Ti3MoCo2 (Fmm2) by PBE → electronic density of states near the Fermi level (within about 0.2 eV) 1.299 states/eV per atom
tetragonal In₂PN (P4̄m2), neutral phosphorus-site vacancy, 32-atom cell by PBE → calculated E_gap (HOMO-LUMO) 0.000 eV
Cu3Ni (Pm-3m) by PBE → electronic density of states near the Fermi level (within about 0.2 eV) 0.534 states/eV per atom
orthorhombic VTiGe₂Si₂ (F222) by r2SCAN → electronic density of states near the Fermi level (within about 0.2 eV) 0.322 states/eV per atom
orthorhombic Al₂AsSb (C222), neutral aluminum-site vacancy (site 1 of 2), 24-atom cell by PBE (remark: doubtful) → net spin magnetisation per cell 0.082 μ_B, largest on-site spin moment 0.016 μ_B
NbTa, (010) slab, about 14 Å thick ({110} on the underlying cubic axes), with Hf for the outermost Nb by PBE → electronic density of states near the Fermi level (within about 0.2 eV) 1.413 states/eV per atom
rhombohedral NbTaLi₂O₆ (R3̄), (112̄0) surface plane, 10.4 Å film by revPBE (remark: doubtful: the cells may differ in a second way, such as a distortion that only some of them made, so their differences needn't come from the stated change) → electron affinity 3.35 eV
orthorhombic In₃PAsSb (Imm2), (100) surface plane, 4.4 Å film by PBE → calculated energy band gap 1.00 eV